Relaxed structures from a DFT study of an O vacancy near the interface of GeO2 on Ge(001) (model 2)

They can include metastable forms and reference structures, such as a clean host or a free molecule. Learned potentials proposed many of the starting structures, and made any amorphous part.

A reaction's end (Ge124H5O63, charge +1), relaxed in r2SCAN:
192
Lattice="11.3532 0 0 0 11.3532 0 -0.3471 0.6245 28.2975" pbc="T T T"
O 11.124 2.523 0.055
Ge 4.578 4.329 0.09
O 6.198 8.17 0.077
Ge 7.644 1.675 0.183
O 0.688 8.416 0.168
O 3.982 9.78 0.307
O 9.88 10.18 0.871
O 9.556 4.507 1.019
Ge 5.217 8.962 1.312
Ge 2.914 5.705 1.413
Ge 5.866 2.838 1.542
Ge 11.085 9.027 1.538
Ge 8.412 5.725 1.632
Ge 8.722 11.347 1.622
Ge 2.255 0.758 1.741
Ge 0.388 2.446 1.729
Ge 1.382 4.412 2.835
Ge 4.138 7.287 2.832
Ge 9.825 7.318 2.839
Ge 6.922 10.146 2.797
Ge 4.202 1.644 2.945
Ge 1.306 10.231 3
Ge 9.936 1.511 3.108
Ge 6.982 4.393 3.065
Ge 11.273 5.86 4.229
Ge 5.59 0.177 4.329
Ge 2.735 8.698 4.292
Ge 8.339 8.687 4.258
Ge 8.471 2.999 4.405
Ge 2.816 3.107 4.364
Ge 5.561 5.915 4.35
Ge 11.278 0.138 4.56
Ge 9.906 4.451 5.75
Ge 1.308 7.273 5.716
Ge 4.18 10.096 5.744
Ge 1.405 1.638 5.798
Ge 7.003 1.591 5.778
Ge 4.168 4.506 5.811
Ge 7.019 7.286 5.77
Ge 9.763 10.056 5.79
Ge 2.788 0.183 7.182
Ge 8.405 0.166 7.202
Ge -0.04 3.041 7.196
Ge 5.598 3.047 7.18
Ge 2.725 5.896 7.197
Ge 8.459 5.855 7.16
Ge 5.596 8.7 7.187
Ge 11.229 8.657 7.171
Ge 4.184 1.617 8.604
Ge 9.86 1.598 8.585
Ge 1.344 4.453 8.64
Ge 7.029 4.454 8.593
Ge 9.855 7.245 8.627
Ge 4.175 7.287 8.61
Ge 1.325 10.114 8.562
Ge 7.001 10.123 8.634
Ge 5.597 0.223 10.026
Ge 2.769 3.024 10.046
Ge 8.445 3.03 9.995
Ge 5.596 5.855 10.028
Ge 2.755 8.719 9.993
Ge 8.417 8.664 10.019
Ge -0.076 11.528 10.01
Ge -0.074 5.851 10.06
Ge 7.003 1.665 11.437
Ge 1.382 7.286 11.432
Ge 4.18 10.137 11.406
Ge 9.859 10.071 11.41
Ge 1.337 1.597 11.455
Ge 4.195 4.438 11.486
Ge 9.841 4.422 11.451
Ge 6.99 7.277 11.476
Ge 8.394 11.51 12.739
Ge -0.06 8.655 12.841
Ge 2.794 11.529 12.843
Ge -0.083 3.027 12.871
Ge 8.415 5.834 12.871
Ge 2.808 5.903 12.885
Ge 5.558 8.73 12.866
Ge 5.621 3.065 12.957
Ge 9.798 1.508 14.149
Ge 1.395 10.062 14.224
Ge 7.013 10.162 14.242
Ge 4.194 1.565 14.308
Ge 1.35 4.496 14.254
Ge 9.887 7.215 14.262
Ge 7.032 4.511 14.437
Ge 4.187 7.343 14.382
Ge -0.116 11.434 15.5
Ge 8.415 2.885 15.617
Ge 2.745 3.038 15.583
Ge 8.411 8.657 15.572
Ge -0.12 5.784 15.77
Ge 5.975 6.378 15.826
Ge 2.649 8.639 15.819
Ge 5.553 11.434 15.773
O 7.202 7.577 16.344
H 3.568 3.866 16.58
Ge 1.137 1.696 16.788
Ge 10.104 3.942 16.969
Ge 10.103 9.844 16.992
Ge 6.959 1.612 17.098
Ge 3.993 10.108 17.227
Ge 0.984 7.403 17.26
O 5.308 6.2 17.482
O 0.005 2.834 17.583
O -0.182 8.649 17.769
O 5.917 2.737 18.043
O 9.741 10.941 18.345
Ge 2.567 0.52 18.368
O 4.893 9.023 18.432
O 9.178 4.227 18.451
H 6.352 10.032 18.59
Ge 8.271 0.419 18.795
O 1.627 6.681 18.758
Ge 5.338 7.336 18.812
O 7.248 10.173 18.982
O 3.351 1.952 19.119
Ge 4.994 2.372 19.485
O 1.609 10.97 19.536
O 6.824 7.634 19.744
O 4.378 6.427 19.97
O 5.694 0.884 20.143
Ge 9.797 4.256 20.079
H 8.492 0.919 20.214
O 10.707 5.749 20.235
Ge 1.101 5.927 20.257
O 10.766 2.86 20.514
O 1.799 4.312 20.493
Ge 7.281 9.124 20.499
O 5.122 3.631 20.666
O 8.345 4.059 21.012
O 8.903 9.149 21.007
Ge 4.966 5.289 21.178
Ge 1.091 11.293 21.168
Ge 0.906 3.085 21.406
O 10.729 11.105 21.37
O 1.68 1.539 21.576
O 1.5 6.921 21.639
O 6.308 9.98 21.657
Ge 5.694 11.623 21.787
O 6.435 5.841 21.937
O 1.76 9.984 22.085
O 3.945 8.306 22.297
Ge 9.79 9.983 22.309
Ge 7.834 4.926 22.43
O 3.765 5.379 22.434
O 4.137 11.339 22.491
O 6.491 1.483 22.712
Ge 2.922 6.889 22.654
Ge 3.311 9.849 22.84
O 9.188 5.936 22.855
O 0.522 3.67 23.001
O 10.419 8.596 23.14
O 8.767 10.968 23.324
O 7.473 3.897 23.778
Ge 9.358 7.372 23.826
O 7.72 8.008 23.964
Ge 6.709 2.395 24.191
O 0.511 11.053 24.207
H 1.218 10.4 24.34
O 2.59 7.004 24.366
O 3.015 9.781 24.576
Ge 0.911 3.292 24.663
O 2.547 2.683 24.762
Ge 8.445 11.238 25.03
O 5.309 2.839 25.108
O 7.834 1.517 25.186
O 10.243 7.071 25.273
O 5.113 8.112 25.296
O -0.156 2.13 25.419
O 0.724 4.822 25.447
Ge 3.364 8.229 25.367
Ge 6.815 8.5 25.394
O 7.114 10.223 25.567
Ge 0.089 11.777 25.74
Ge 3.801 2.743 25.972
O 9.827 11.149 26.101
Ge 10.776 5.7 26.194
O 9.37 4.708 26.523
O 7.533 7.553 26.67
O 2.55 8.163 26.888
O 1.288 11.353 26.94
O 3.858 1.295 26.961
O 3.495 4.136 26.988
H 6.621 1.806 27.215
O 5.354 6.091 27.624
O 0.136 6.404 27.612
Ge 2.68 11.784 27.967
Ge 9.171 3.868 28.058
Ge 6.618 7.219 28.134
Ge 1.325 7.623 28.067

A reaction's end (Ge124H5O63, charge +1), relaxed in r2SCAN:
192
Lattice="11.3532 0 0 0 11.3532 0 -0.3471 0.6245 28.2975" pbc="T T T"
O 11.119 2.529 0.066
Ge 4.573 4.324 0.085
O 6.191 8.179 0.099
Ge 7.643 1.681 0.17
O 0.668 8.406 0.172
O 3.957 9.781 0.342
O 9.868 10.183 0.872
O 9.547 4.514 1.026
Ge 5.204 8.966 1.33
Ge 2.908 5.709 1.404
Ge 5.861 2.836 1.538
Ge 11.072 9.028 1.537
Ge 8.399 5.73 1.637
Ge 8.71 11.354 1.617
Ge 2.242 0.763 1.747
Ge 0.378 2.453 1.74
Ge 1.374 4.424 2.835
Ge 4.123 7.285 2.838
Ge 9.811 7.324 2.845
Ge 6.911 10.157 2.803
Ge 4.192 1.65 2.947
Ge 1.292 10.235 3.002
Ge 9.921 1.515 3.111
Ge 6.97 4.393 3.066
Ge 11.262 5.868 4.233
Ge 5.578 0.186 4.336
Ge 2.721 8.702 4.295
Ge 8.325 8.695 4.262
Ge 8.458 3.004 4.409
Ge 2.807 3.117 4.364
Ge 5.548 5.916 4.353
Ge 11.265 0.141 4.562
Ge 1.294 7.281 5.723
Ge 4.166 10.102 5.745
Ge 1.393 1.647 5.795
Ge 6.99 1.6 5.787
Ge 4.155 4.512 5.817
Ge 9.892 4.459 5.751
Ge 7.004 7.291 5.77
Ge 9.748 10.064 5.796
Ge 2.775 0.194 7.181
Ge 8.393 0.175 7.21
Ge -0.052 3.048 7.195
Ge 5.584 3.056 7.188
Ge 2.712 5.904 7.204
Ge 8.443 5.863 7.16
Ge 5.581 8.705 7.188
Ge 11.212 8.666 7.176
Ge 4.168 1.625 8.611
Ge 9.851 1.61 8.591
Ge 1.328 4.46 8.645
Ge 7.015 4.466 8.6
Ge 4.162 7.295 8.617
Ge 9.835 7.252 8.629
Ge 1.308 10.13 8.56
Ge 6.984 10.128 8.633
Ge 5.586 0.228 10.026
Ge 8.434 3.042 9.998
Ge 5.582 5.862 10.041
Ge 2.734 8.734 9.986
Ge 8.398 8.673 10.023
Ge -0.081 11.547 10.021
Ge 2.754 3.035 10.055
Ge -0.097 5.856 10.061
Ge 6.992 1.673 11.432
Ge 1.36 7.298 11.418
Ge 9.842 10.086 11.407
Ge 4.153 10.152 11.402
Ge 1.33 1.614 11.478
Ge 4.179 4.444 11.498
Ge 9.825 4.429 11.466
Ge 6.976 7.29 11.489
Ge 8.387 11.525 12.742
Ge -0.071 8.678 12.831
Ge -0.093 3.043 12.899
Ge 8.392 5.837 12.891
Ge 2.774 5.921 12.873
Ge 5.511 8.732 12.861
Ge 2.802 11.555 12.865
Ge 5.609 3.055 12.958
Ge 9.754 1.544 14.176
Ge 1.407 10.053 14.216
Ge 6.922 10.231 14.213
Ge 1.34 4.529 14.276
Ge 9.934 7.194 14.259
Ge 4.219 1.559 14.357
Ge 7.002 4.497 14.439
Ge 4.128 7.352 14.378
Ge 8.259 8.565 15.356
Ge -0.021 11.543 15.448
Ge 2.796 3.103 15.576
Ge 8.391 2.913 15.66
Ge -0.101 5.824 15.836
Ge 5.866 6.314 15.805
Ge 2.67 8.701 15.851
Ge 5.598 11.47 15.877
O 7.135 7.514 16.21
H 3.624 3.944 16.557
H 8.989 9.374 16.645
Ge 1.214 1.774 16.808
Ge 10.105 3.969 16.987
Ge 7.024 1.633 17.205
Ge 10.458 10.128 17.232
Ge 1.042 7.443 17.315
Ge 4.041 10.107 17.316
O 5.24 6.197 17.465
O 0.045 2.891 17.566
O -0.126 8.697 17.891
O 5.889 2.762 18.037
Ge 2.594 0.541 18.393
O 9.193 4.223 18.478
O 9.925 11.233 18.456
O 4.566 8.909 18.55
O 1.655 6.657 18.781
Ge 5.275 7.324 18.82
O 7.393 10.239 18.837
Ge 8.284 0.423 18.919
O 3.344 1.979 19.155
Ge 5.001 2.386 19.502
O 1.52 11.02 19.482
O 6.806 7.667 19.612
O 4.378 6.359 19.983
O 5.701 0.892 20.112
Ge 9.836 4.223 20.101
H 8.477 1.011 20.309
O 10.751 5.715 20.252
Ge 1.144 5.891 20.287
Ge 7.303 9.213 20.253
O 10.821 2.825 20.483
O 1.849 4.279 20.515
O 5.156 3.608 20.713
O 8.871 9.049 20.967
O 8.407 3.997 21.058
Ge 5.009 5.272 21.202
Ge 1.072 11.258 21.159
Ge 0.942 3.043 21.407
O 10.719 11.049 21.368
O 6.352 9.971 21.528
O 1.69 1.488 21.596
O 1.542 6.878 21.668
Ge 5.727 11.583 21.737
O 6.504 5.846 21.884
O 1.804 9.937 22.005
Ge 9.728 9.912 22.241
O 3.984 8.268 22.315
Ge 7.86 4.902 22.44
O 3.834 5.358 22.486
O 4.178 11.303 22.469
O 6.501 1.449 22.687
Ge 2.966 6.855 22.682
Ge 3.337 9.823 22.801
O 9.221 5.881 22.907
O 0.529 3.636 22.992
O 10.401 8.574 23.124
O 8.746 10.924 23.278
O 7.413 3.892 23.775
Ge 9.36 7.352 23.829
O 7.713 7.956 23.98
Ge 6.706 2.356 24.164
O 0.611 11.076 24.195
O 2.611 6.982 24.389
H 1.333 10.444 24.359
O 3.025 9.77 24.541
Ge 0.91 3.277 24.659
O 2.548 2.672 24.764
Ge 8.456 11.211 24.982
O 7.857 1.495 25.15
O 5.316 2.764 25.118
O 10.252 7.082 25.285
O 5.115 8.113 25.339
O -0.153 2.122 25.43
O 0.72 4.813 25.429
Ge 3.367 8.234 25.364
Ge 6.823 8.488 25.397
O 7.129 10.21 25.554
Ge 0.106 11.762 25.716
Ge 3.804 2.723 25.969
O 9.85 11.107 26.04
Ge 10.784 5.7 26.185
O 9.374 4.713 26.525
O 7.535 7.561 26.695
O 2.532 8.204 26.879
O 3.845 1.29 26.984
O 3.512 4.13 26.975
O 1.27 11.344 26.959
H 6.629 1.813 27.198
O 5.345 6.098 27.637
O 0.16 6.386 27.607
Ge 2.661 11.779 27.975
Ge 9.17 3.879 28.059
Ge 6.607 7.229 28.145
Ge 1.323 7.631 28.055

A reaction's end (Ge124H5O63, charge +1), relaxed in r2SCAN:
192
Lattice="11.3532 0 0 0 11.3532 0 -0.3471 0.6245 28.2975" pbc="T T T"
O 11.131 2.544 0.065
Ge 4.575 4.337 0.092
O 6.195 8.19 0.09
Ge 7.655 1.696 0.177
O 0.654 8.399 0.162
O 3.965 9.791 0.339
O 9.879 10.195 0.871
O 9.562 4.542 1.009
Ge 5.214 8.977 1.327
Ge 2.913 5.724 1.409
Ge 5.871 2.85 1.541
Ge 11.079 9.036 1.535
Ge 8.409 5.744 1.635
Ge 8.722 11.366 1.621
Ge 2.252 0.775 1.746
Ge 0.389 2.466 1.74
Ge 1.383 4.436 2.84
Ge 4.136 7.299 2.838
Ge 9.82 7.337 2.849
Ge 6.922 10.167 2.804
Ge 4.203 1.66 2.947
Ge 1.304 10.244 2.999
Ge 9.935 1.527 3.113
Ge 6.984 4.405 3.067
Ge 11.272 5.881 4.238
Ge 5.59 0.198 4.337
Ge 2.735 8.715 4.296
Ge 8.338 8.708 4.267
Ge 8.472 3.016 4.411
Ge 2.819 3.128 4.367
Ge 5.563 5.93 4.353
Ge 11.279 0.153 4.561
Ge 1.309 7.295 5.725
Ge 4.179 10.114 5.749
Ge 7.003 1.612 5.788
Ge 1.405 1.656 5.799
Ge 4.171 4.525 5.818
Ge 9.905 4.47 5.756
Ge 7.017 7.303 5.776
Ge 9.765 10.078 5.799
Ge 2.789 0.205 7.187
Ge 8.408 0.188 7.212
Ge -0.038 3.059 7.2
Ge 5.6 3.07 7.19
Ge 2.728 5.917 7.205
Ge 8.459 5.875 7.167
Ge 5.596 8.718 7.194
Ge 11.233 8.683 7.181
Ge 4.183 1.639 8.611
Ge 9.863 1.622 8.597
Ge 1.346 4.473 8.645
Ge 7.03 4.476 8.608
Ge 4.178 7.306 8.623
Ge 9.856 7.269 8.629
Ge 1.33 10.141 8.575
Ge 7.001 10.143 8.637
Ge 5.601 0.247 10.028
Ge 8.448 3.053 10.011
Ge 5.599 5.875 10.048
Ge 2.762 8.745 10.005
Ge 8.418 8.687 10.023
Ge -0.069 11.559 10.027
Ge 2.771 3.048 10.056
Ge -0.073 5.875 10.059
Ge 7 1.684 11.447
Ge 1.385 7.305 11.432
Ge 9.857 10.098 11.413
Ge 4.191 10.166 11.417
Ge 1.344 1.63 11.478
Ge 4.196 4.453 11.505
Ge 9.845 4.455 11.459
Ge 6.998 7.304 11.489
Ge -0.057 8.681 12.834
Ge 8.395 11.532 12.75
Ge -0.076 3.077 12.889
Ge 2.808 5.93 12.894
Ge 8.414 5.854 12.889
Ge 5.574 8.765 12.878
Ge 2.815 11.564 12.859
Ge 5.621 3.074 12.979
Ge 9.783 1.564 14.143
Ge 1.4 10.081 14.209
Ge 1.361 4.539 14.292
Ge 9.9 7.246 14.266
Ge 7.014 10.201 14.274
Ge 4.218 1.564 14.357
Ge 4.198 7.368 14.374
Ge 7.029 4.529 14.451
Ge -0.088 11.504 15.447
Ge 8.39 2.899 15.644
Ge 2.768 3.065 15.602
Ge 8.397 8.651 15.576
Ge -0.146 5.825 15.811
Ge 5.957 6.385 15.832
Ge 2.709 8.718 15.81
Ge 5.603 11.463 15.851
O 7.207 7.567 16.344
H 3.581 3.89 16.608
Ge 1.152 1.726 16.796
Ge 10.026 10.018 16.935
Ge 10.092 3.953 16.983
Ge 6.977 1.646 17.191
Ge 1.123 7.383 17.262
Ge 4.058 10.094 17.31
O 5.247 6.208 17.456
O 0.042 2.894 17.576
O -0.031 8.868 17.843
O 5.818 2.755 18.024
O 9.778 11.159 18.244
Ge 2.549 0.478 18.358
O 9.172 4.233 18.465
H 0.42 9.427 18.521
O 4.523 8.888 18.566
O 1.638 6.733 18.82
Ge 5.252 7.309 18.829
O 7.289 10.221 18.841
Ge 8.21 11.746 18.876
O 3.304 1.88 19.179
O 1.465 10.89 19.436
Ge 4.954 2.349 19.493
O 6.758 7.649 19.665
O 4.343 6.32 19.967
O 5.72 0.897 20.123
Ge 9.812 4.219 20.086
O 10.74 5.707 20.232
H 8.518 0.944 20.259
Ge 1.131 5.874 20.29
Ge 7.248 9.21 20.268
O 10.79 2.814 20.466
O 1.831 4.258 20.477
O 5.079 3.571 20.709
O 8.836 9.056 20.942
O 8.385 3.995 21.044
Ge 1.046 11.21 21.125
Ge 4.969 5.237 21.193
O 10.691 11.01 21.312
Ge 0.926 3.011 21.366
O 1.669 1.446 21.502
O 6.339 9.975 21.57
O 1.517 6.851 21.68
Ge 5.702 11.587 21.746
O 6.461 5.806 21.885
O 1.775 9.903 21.991
Ge 9.691 9.907 22.224
O 3.963 8.25 22.293
Ge 7.84 4.893 22.431
O 4.122 11.298 22.41
O 3.8 5.335 22.483
O 6.449 1.442 22.726
Ge 2.95 6.841 22.686
Ge 3.318 9.806 22.777
O 9.197 5.887 22.878
O 0.541 3.583 22.961
O 10.377 8.573 23.1
O 8.748 10.945 23.267
O 7.433 3.88 23.775
Ge 9.344 7.347 23.816
O 7.7 7.958 23.969
Ge 6.702 2.361 24.186
O 0.622 11.098 24.179
H 1.339 10.46 24.34
O 2.608 6.983 24.392
O 3.02 9.769 24.518
Ge 0.921 3.271 24.638
O 2.565 2.687 24.755
Ge 8.46 11.215 24.977
O 7.861 1.497 25.157
O 5.331 2.805 25.151
O 10.242 7.082 25.267
O 5.112 8.126 25.324
O -0.138 2.128 25.435
O 0.71 4.828 25.358
Ge 3.365 8.242 25.36
Ge 6.82 8.492 25.393
O 7.135 10.212 25.545
Ge 0.116 11.766 25.71
Ge 3.805 2.74 25.979
O 9.86 11.105 26.025
Ge 10.792 5.701 26.161
O 9.389 4.71 26.513
O 7.533 7.563 26.687
O 2.534 8.225 26.875
O 3.845 1.296 26.975
O 3.497 4.139 26.991
O 1.279 11.34 26.95
H 6.641 1.827 27.205
O 5.344 6.11 27.635
O 0.192 6.378 27.573
Ge 1.328 7.636 28.049
Ge 2.665 11.787 27.974
Ge 9.183 3.893 28.057
Ge 6.609 7.238 28.144

A reaction's end (Ge124H5O63, charge +1), relaxed in HSE06:
192
Lattice="11.3532 0 0 0 11.3532 0 -0.3471 0.6245 28.2975" pbc="T T T"
O 11.124 2.528 0.1
Ge 4.586 4.328 0.102
Ge 7.658 1.691 0.191
O 6.219 8.183 0.15
O 0.668 8.382 0.201
O 3.985 9.809 0.371
O 9.86 10.173 0.9
O 9.552 4.523 1.042
Ge 2.912 5.712 1.404
Ge 5.214 8.974 1.354
Ge 11.072 9.026 1.549
Ge 5.871 2.839 1.554
Ge 8.408 5.736 1.649
Ge 8.713 11.352 1.631
Ge 2.252 0.766 1.771
Ge 0.388 2.452 1.766
Ge 1.382 4.429 2.844
Ge 4.122 7.29 2.845
Ge 6.912 10.164 2.821
Ge 9.815 7.329 2.861
Ge 4.203 1.657 2.962
Ge 1.292 10.234 3.013
Ge 9.925 1.513 3.127
Ge 6.976 4.401 3.078
Ge 11.268 5.87 4.241
Ge 2.721 8.703 4.303
Ge 8.327 8.7 4.272
Ge 5.582 0.191 4.351
Ge 8.461 3.006 4.417
Ge 2.814 3.122 4.371
Ge 5.549 5.922 4.358
Ge 11.269 0.14 4.575
Ge 1.297 7.282 5.731
Ge 1.399 1.649 5.797
Ge 6.995 1.603 5.796
Ge 4.161 4.517 5.824
Ge 9.899 4.46 5.755
Ge 7.006 7.293 5.775
Ge 4.167 10.102 5.75
Ge 9.749 10.063 5.804
Ge 2.779 0.194 7.184
Ge 8.397 0.176 7.215
Ge -0.047 3.048 7.197
Ge 5.587 3.057 7.192
Ge 2.715 5.904 7.209
Ge 8.447 5.863 7.16
Ge 5.584 8.706 7.191
Ge 11.214 8.665 7.181
Ge 4.17 1.625 8.611
Ge 9.856 1.611 8.591
Ge 1.332 4.458 8.645
Ge 7.019 4.467 8.6
Ge 9.837 7.25 8.631
Ge 4.167 7.295 8.617
Ge 1.309 10.13 8.559
Ge 6.987 10.128 8.634
Ge 5.588 0.228 10.024
Ge 8.437 3.041 9.995
Ge 5.585 5.861 10.039
Ge 2.737 8.733 9.98
Ge 8.398 8.671 10.021
Ge -0.079 11.546 10.018
Ge 2.756 3.032 10.053
Ge -0.094 5.854 10.059
Ge 6.993 1.673 11.427
Ge 1.366 7.294 11.409
Ge 4.155 10.149 11.394
Ge 9.844 10.085 11.4
Ge 1.331 1.61 11.474
Ge 4.183 4.44 11.492
Ge 9.828 4.427 11.461
Ge 6.976 7.288 11.486
Ge 8.387 11.523 12.733
Ge -0.066 8.675 12.816
Ge -0.092 3.04 12.892
Ge 8.395 5.833 12.882
Ge 2.779 5.916 12.865
Ge 5.508 8.729 12.854
Ge 2.804 11.55 12.855
Ge 5.609 3.051 12.952
Ge 9.752 1.543 14.166
Ge 9.944 7.189 14.241
Ge 1.41 10.045 14.2
Ge 6.919 10.229 14.201
Ge 4.219 1.553 14.345
Ge 1.345 4.523 14.264
Ge 7.002 4.494 14.429
Ge 4.13 7.346 14.373
Ge 8.264 8.559 15.329
Ge -0.021 11.536 15.426
Ge 2.796 3.094 15.569
Ge 8.388 2.91 15.652
Ge -0.097 5.815 15.815
Ge 5.877 6.311 15.791
Ge 2.659 8.688 15.838
Ge 5.591 11.465 15.863
O 7.157 7.496 16.174
H 3.625 3.936 16.548
H 8.968 9.376 16.629
Ge 1.208 1.764 16.794
Ge 10.107 3.968 16.972
Ge 7.016 1.627 17.192
Ge 10.447 10.117 17.196
Ge 1.027 7.433 17.304
Ge 4.032 10.099 17.292
O 0.039 2.882 17.536
O 5.27 6.199 17.45
O -0.152 8.682 17.843
O 5.888 2.747 18.03
Ge 2.587 0.524 18.376
O 9.906 11.227 18.404
O 9.212 4.264 18.458
O 4.577 8.896 18.502
O 1.613 6.65 18.777
Ge 5.284 7.321 18.803
O 7.39 10.241 18.841
Ge 8.281 0.416 18.897
O 3.358 1.945 19.127
Ge 4.999 2.379 19.489
O 1.526 11 19.469
O 6.798 7.677 19.608
O 4.389 6.36 19.959
O 5.715 0.913 20.128
Ge 9.813 4.25 20.091
H 8.493 1.023 20.275
O 10.728 5.729 20.276
Ge 1.115 5.902 20.291
Ge 7.298 9.216 20.251
O 10.786 2.853 20.482
O 1.802 4.289 20.524
O 5.123 3.617 20.679
O 8.381 4.025 21.032
O 8.859 9.062 20.969
Ge 1.062 11.25 21.135
Ge 4.992 5.271 21.183
Ge 0.908 3.042 21.4
O 10.718 11.034 21.369
O 1.658 1.488 21.543
O 6.35 9.979 21.516
O 1.539 6.884 21.662
Ge 5.72 11.583 21.736
O 6.476 5.826 21.886
O 1.797 9.949 21.999
Ge 9.723 9.906 22.242
O 3.962 8.272 22.311
Ge 7.838 4.897 22.432
O 4.167 11.291 22.441
O 3.815 5.366 22.457
O 6.482 1.418 22.721
Ge 2.957 6.859 22.676
Ge 3.323 9.824 22.79
O 9.186 5.879 22.908
O 0.508 3.585 22.999
O 10.374 8.558 23.116
O 8.77 10.915 23.298
O 7.407 3.871 23.753
Ge 9.339 7.343 23.828
O 7.699 7.946 23.997
Ge 6.706 2.347 24.174
O 0.647 11.064 24.249
O 2.632 6.984 24.384
H 1.396 10.468 24.416
O 3.03 9.763 24.528
Ge 0.916 3.272 24.662
O 2.564 2.713 24.769
Ge 8.467 11.213 24.992
O 5.325 2.753 25.134
O 7.857 1.488 25.151
O 10.221 7.062 25.281
O 0.697 4.816 25.398
O 5.112 8.141 25.364
Ge 3.368 8.238 25.362
Ge 6.821 8.492 25.409
O -0.112 2.116 25.463
O 7.152 10.203 25.559
Ge 0.12 11.758 25.749
Ge 3.812 2.736 25.976
O 9.859 11.119 26.044
Ge 10.781 5.698 26.179
O 9.391 4.706 26.554
O 7.525 7.572 26.709
O 2.521 8.211 26.867
O 3.821 1.304 26.985
O 3.543 4.133 26.992
O 1.265 11.356 27.01
H 6.651 1.829 27.211
O 0.18 6.389 27.58
O 5.354 6.112 27.68
Ge 1.327 7.63 28.047
Ge 2.672 11.786 27.997
Ge 9.188 3.885 28.089
Ge 6.618 7.238 28.163
